DFT results

the gas-phase dissociation Al(CF3)2 → Al(CF3) + CF3 by ωB97M-V//ωB97X-D3(BJ) (remark: not checked against measurements) → bond dissociation energy at 0 K 1.53 eV
F_i at the tetragonal WSi2(110)/Ta-terminated WC-type TaN(0001) coincidence-lattice interface, interfacial solute density of one atom per 0.71 nm², 4:9 surface cells in coincidence at 0.2°, TaN side strained by 3.1% and 2.3% by RPBE (remark: not checked against measurements; an idealized interface, with no sites tried inside the TaN) → segregation energy from an interstitial site in bulk WSi2 (negative if bound) (most stable site) -4.06 eV
H interstitial in 1:2:1 (In:Ga:Zn) amorphous In-Ga-Zn oxide, total charge 0, r(Ga–H) = 1.71 Å, r(H···O) = 2.25 Å to the nearest O by r2SCAN (remark: a learned potential made the glass) → Bader charge of H -0.08 e
amorphous SiO2 with a surface OH density of 4.1 nm⁻², In atom (bonded to 3 O of the surface) of the adsorbed product of the step O-H* + (O)2InMe* → (O)3In* + CH4 (earlier: InMe3 binds at O-H and loses Me as CH4, then the grafted group loses Me as CH4 to another O-H), coverage 0.69 × 10¹⁴ cm⁻² by r2SCAN ΔSCF on r2SCAN+rVV10 geometries (remark: not checked against measurements; one small patch, and a learned potential made the glass; the surface is metastable, as it has a lower form; the product may have lower forms) → core-level In 3d5/2 binding-energy shift (relative to In bonded to 3 C in gaseous InMe3) 1.80 eV, initial-state part of the In 3d5/2 shift (relative to In bonded to 3 C in gaseous InMe3) 2.21 eV, final-state (screening) part of the In 3d5/2 shift (relative to In bonded to 3 C in gaseous InMe3) -0.41 eV
bare Si(100), with buckled dimers (p(2×2)), C atom (bonded to 3 H and N; C-N 1.46 Å) of intact adsorbed HfCp(NMe2)3, coverage 0.85 per nm² by r2SCAN on r2SCAN+rVV10 geometries (remark: partly dissociated, with a bond stretched by over 18%) → Bader charge of C (ground state) 0.37 e, Bader charge of C (with the core hole, counting its charge) -0.75 e, adsorbate's gain of Bader electrons with the core hole (which overstates the charge transfer) 0.19
the aqueous equilibrium [ZrF5(H2O)]⁻ + F⁻ ⇌ [ZrF6]²⁻ + H2O by PBE0-D3(BJ)/SMD//B3LYP-D4 with 12 explicit outer waters (remark: the same calculation in ωB97M-V/SMD missed its lab check; the method's mean absolute error on like measurements is 2.2 log units) → log10 of the binding constant at 25 °C 3.5
SiH3(OH) adsorbed on the bare (111) facet of Cu, adsorbed as the whole molecule, 1.14 per square nanometre by rev-vdW-DF2 (remark: at best metastable, as a reacted form is lower in r2SCAN+rVV10) → shortest bond from adsorbate H to surface Cu 1.62 Å
hydroxylated monoclinic HfO2(-111) surface (2.3 terminal OH/nm², 2.3 bridging OH/nm²), Ti atom (bonded to 4 Cl, and to O of the surface) of intact adsorbed TiCl4, coverage 0.76 × 10¹⁴ cm⁻² by PBEsol ΔSCF on r2SCAN+rVV10 geometries (remark: not checked against measurements; a bond of the surface opens; less sure, as electrons probably drifted into a level that the hole pulls down; less sure for a transition metal in a compound) → core-level Ti 2p3/2 binding-energy shift (relative to Ti bonded to 4 Cl in gaseous TiCl4) -1.94 eV